Crystal	Space group	Functional	Remark	Magnetic moment [Bohr magnetons per atom]	experiment
Rb3Pt3Sb2	R-3m	r2SCAN+rVV10	-	0.00	-
Sm7Hg6Si2	Cmmm	r2SCAN	4f moments left out; the magnetic order is undecided	0.08	-
Pt2SeBr2	I-4m2	r2SCAN+D4	-	0.00	-
Ag2Se (silver(I) selenide)	F-43m	PBE	-	0.00	-
Mn3Fe2B2	Amm2	r2SCAN	the magnetic order is undecided	0.00	-
Pt5AlSb	P4/mmm	r2SCAN	-	0.00	-
Ba2AsF	R-3m	r2SCAN+rVV10	-	0.00	-
KYSiSe4	P21	r2SCAN+rVV10	-	0.00	-
Heusler Mn2VAl	-	PBEsol	-	0.49	saturation moment per atom = 0.455 μB (L2_1)
Cs2BeSiS4	F222	PBE	-	0.00	-
double perovskite Cs2AgInF6	-	HSE06	-	0.00	-
iron(III) vanadate-IV	-	r2SCAN+U	-	0.00	-
CaFeO2Br	C2/m	r2SCAN+U	-	0.00	-
CsZn4P3	R-3m	r2SCAN+rVV10	-	0.00	-
Gd6ReC3	C2/m	r2SCAN	-	4.29	-
Pb3SiO5	P1	r2SCAN+rVV10	-	0.00	-
TlBaAlF6	P4/nmm	r2SCAN	-	0.00	-
CsAgF3	Pm-3m	r2SCAN+rVV10	-	0.00	-
MgTi2B6	P6/mmm	PBE	-	0.00	-
Cu2TcO3	C2/m	r2SCAN	-	0.00	-
Ba2CrMoO6	P63mc	r2SCAN	-	0.20	-
Li3MgNi4O8	P-1	r2SCAN	-	0.06	-
CsSnBr2Cl	Pnma	r2SCAN+rVV10	-	0.00	-
CaMgAg	Pnma	PBE	-	0.00	-